Q: What does DFT-r2SCAN give for CaPtP (P-6m2)?
A: The Pt 5d orbital occupancy per atom is 9.1, the occupied Pt 5d band center relative to the Fermi level is -3.70 eV, the P 3p orbital occupancy per atom is 4.1 and the occupied P 3p band center relative to the Fermi level is -3.71 eV.

Task: estimate the r2SCAN+rVV10 result for AgKPo (P4/nmm).
Answer: zz component of the Po electric-field-gradient tensor in its principal axis system 9.93 ×10²¹ V/m² and EFG asymmetry parameter η at the Po site 0.00

Q: What does DFT-r2SCAN give for MnCuTlTeSe2 (P21/m)?
A: The nearest-neighbour Cu–Se distance is 2.43 Å, the nearest-neighbour Mn–Se distance is 2.53 Å, the nearest-neighbour Cu–Te distance is 2.62 Å and the nearest-neighbour Tl–Se distance is 3.24 Å.

Q: What does r2SCAN+rVV10 give for Al3Bi5Cl12 (R-3c)?
A: The nearest-neighbour Al–Cl distance is 2.14 Å and the distance between nearest bismuth atoms is 3.02 Å.

Q: What does DFT-r2SCAN give for Y6FeAs2 (Pmc21)?
A: The Fe local moment is -2.62 Bohr magnetons.

Task: estimate the DFT-r2SCAN result for Ga8Ag3 (Pm-3m).
Answer: plasma frequency 6.41 eV, √⟨v_F²⟩ 9.62 ×10⁵ m/s and resistivity–mean free path product (ρλ) 12.1 ×10⁻¹⁶ Ω m²

Task: estimate the DFT-r2SCAN result for In2Ru3Nb2 (R-3m).
Answer: imaginary part of the interband dielectric function at 0.5 eV 45, imaginary part of the interband dielectric function at 0.75 eV 36, imaginary part of the interband dielectric function at 1 eV 22, imaginary part of the interband dielectric function at 1.25 eV 18, imaginary part of the interband dielectric function at 1.5 eV 19 and imaginary part of the interband dielectric function at 2 eV 21

Q: What does DFT-r2SCAN give for GaAuCa2 (P21/m)?
A: The ρλ figure of merit along the worst transport axis is 39.2 ×10⁻¹⁶ Ω m².

Q: What does DFT-r2SCAN give for YNiP (P-6m2)?
A: The width of the energy range where the principal components of Re ε differ in sign is 0.00 eV and the mean ε2 over 800–2500 nm (interband only, no Drude term) is 14.

Q: What does DFT-r2SCAN give for MnNiRh4Ga2 (P4/mmm)?
A: The zz component of the Mn electric-field-gradient tensor in its principal axis system is -0.28 ×10²¹ V/m², the EFG asymmetry parameter η at the Mn site is 0.00, the Mn quadrupolar coupling constant C_Q (absolute value) is 2.25 MHz, the highest nuclear quadrupole resonance frequency of manganese is 0.674 MHz, the zz component of the Ni electric-field-gradient tensor in its principal axis system is 0.65 ×10²¹ V/m² and the EFG asymmetry parameter η at the Ni site is 0.00.

Task: estimate the r2SCAN+U result for Tl3Zn2CrF9 (C2/m).
Answer: magnetic moment 0.27 μ_B/atom

Task: estimate the DFT-r2SCAN result for Sn3GaIn3 (P-1).
Answer: nearest-neighbour Ga–Sn distance 2.84 Å, nearest-neighbour In–Ga distance 2.86 Å, nearest-neighbour In–Sn distance 2.99 Å and distance between nearest tin atoms 2.99 Å